crystal	system	functional	remark	quadrupole coupling C_Q of ¹⁷O [MHz]
amorphous InGaZnO4 (cooled at 270 K/ps)	O atom (bonded to 3 Ga at 1.83 to 1.89 Å), defect-free, quenched sample 5	LAK on r²SCAN geometries	such values missed their lab check; a learned potential made the glass	5.09
In-Ga-O in the amorphous phase (In:Ga at. ratio 1:5)	O atom (bonded to 3 Ga at 1.85 to 1.94 Å), defect-free, melt-quenched sample 2	LAK on r²SCAN geometries	such values missed their lab check; a learned potential made the glass	6.38